Simulation summary

1. H:Si(110) surface, reaction GeH3SiH3(g) + H* → SiH3* + GeH4(g) (exchange with a surface group; the molecule's Si atom gives one of its own H atoms to the leaving group, and takes the surface's) at a surface Si atom, 1.25 nm² supercell: transition-state theory on HSE06-D3(BJ)//r2SCAN+rVV10 with a ωB97M-V cluster correction (remark: not checked against measurements) log_10 k(800 °C) for barrier crossing by the adsorbed reactant (k in s⁻¹) 3.3